{"compound": "BaBi2In6", "space_group": "P4/mmm", "method": "r²SCAN+rVV10", "free-carrier plasma energy without interband screening [eV]": 4.91, "lowest plasmon energy [eV]": 10.63, "plasmonic quality factor −ε1/ε2 at 633 nm": 0.81, "solar energy absorption of an opaque layer [%]": 26, "visible light transmittance of a 10 nm film [%]": 15, "hyperbolic bandwidth [eV]": 0.00}
{"compound": "Cs2O13P4Ru", "space_group": "P-1", "method": "r2SCAN", "E_hull [meV per atom]": 0.0, "cohesion energy [eV per atom]": 5.12, "crystal density [g cm⁻³]": 3.64}
{"compound": "Cu3Ni2Zn3", "space_group": "P-62m", "method": "r2SCAN", "spectral position of the reflectivity minimum [nm]": 580, "reflectance R(λ_dip) [%]": 51}
{"compound": "Pb(IO3)2", "space_group": "Pbcn", "experiment": "Pb(IO3)2 (phase not stated): formation enthalpy -118.4 kcal/mol (298 K)", "method": "r²SCAN+rVV10", "enthalpy of formation [eV per atom]": -0.7}
{"compound": "Tl2HfI4Br2", "space_group": "C2/m", "method": "HSE06", "calculated bandgap energy [eV]": 3.0}
{"compound": "AlNi9Ti2", "space_group": "P4/mmm", "method": "r2SCAN", "density of electronic states at εF [per eV per atom]": 0.43}
{"compound": "B2HfRu5Zr2", "space_group": "P4/mbm", "method": "r2SCAN", "real part of the relative permittivity at 633 nm": 16, "absorptive part ε2 of the complex permittivity for 633 nm light": 19}
{"compound": "cubic RbClO4", "space_group": "F-43m", "method": "r2SCAN", "B/G ratio": 1.81, "longitudinal acoustic velocity [km/s]": 3.18, "shear wave velocity [km/s]": 1.79, "mean sound velocity vm [km/s]": 1.99, "Debye temperature [K]": 225, "κph,min [W/m-K]": 0.54}